Calculated properties

crystal & symmetry & system & functional & remark & result \\
\hline
Gd$_{3}$AlO$_{6}$ & Cmc2$_{1}$ & - & DFT-r2SCAN & - & lowest optical vibration at Γ 73 cm⁻¹ \\
Mg$_{2}$HgCd$_{2}$Se$_{5}$ & I-4m2 & - & r2SCAN+rVV10 & - & binding energy of a hydrogen-like donor 18.0 meV; orbital radius of a hydrogen-like donor 37.7 Å; static permittivity that screens a point charge 10.7 \\
GdIrCu & Pnma & - & DFT-r2SCAN & - & shear modulus 31 GPa; Young's modulus 86 GPa \\
Ag$_{3}$AsSe$_{4}$ & Pmn2$_{1}$ & - & DFT-HSE06 & - & energy of formation -0.16 eV per atom \\
Zr$_{15}$InSi$_{16}$ & Cm & - & DFT-r2SCAN & - & net moment 0.00 μB per atom \\
HZO (HfZrO$_{4}$) & P-4m2 & carriers: electrons & HSE06 with spin-orbit coupling where it matters, over all directions & - & mean electron mass 0.94 electron masses \\
Hf$_{2}$Zr$_{2}$N$_{3}$ & C2/m & (0 0 1) surface plane & DFT-r2SCAN & on (001), with the saddle 1.03 eV below the gas & barrier to splitting gaseous H2O in r2SCAN 0.00 eV \\
SrCa3O4 & Pm-3m & - & a calculation of effective masses (r2SCAN on HSE06's structure, without spin-orbit coupling) & - & density-of-states mass of the electrons 1.32 mₑ; density-of-states mass of the holes 4.53 mₑ; mean hole mass 1.26 mₑ; electrons' least distance to the next band, among the states near their edge 0.00 eV; electron mass in the lightest direction 0.57 mₑ; electron mass in the heaviest direction 0.57 mₑ \\
SrGa2O(BO3)2 & R-3c & neutral O vacancy & r2SCAN+rVV10 & - & change of the net moment by a vacancy 0.00 μB \\
NiPb & P63/mmc & - & DFT-r2SCAN & - & net moment 0.00 μB per atom \\
TiTaSe & P4/nmm & - & optB86b-vdW & - & energy of formation -0.77 eV per atom \\
Ca$_{3}$Al$_{8}$RhO$_{16}$ & Cm & - & PBE0 & - & computed band gap 4.25 eV \\
Ga2Hf5N3 & R-3m & (01-12) surface & DFT-r2SCAN & - & adsorption energy of CO by r2SCAN -1.871 eV \\
gallium niobate (GaNbO$_{4}$) & C2/m & chromium-on-gallium substitution & r2SCAN, against HSE06's band edges & - & defect's donor level, below the conduction-band bottom 3.04 eV; defect's deepest level, from the nearer band edge 2.08 eV \\
TiBe$_{8}$Si$_{7}$As$_{4}$P$_{12}$ & P1 & - & DFT-HSE06 & - & energy of formation -0.40 eV per atom \\
Mg$_{3}$Ag$_{4}$Ga & R-3m & (01-18) surface plane & DFT-r2SCAN & - & work function 4.19 eV \\